With DFT-PBEsol, we obtain for BaNiRuGe2 (space group I-4m2) a lowest optical phonon at the zone centre (negative if imaginary) of 99.59 cm⁻¹.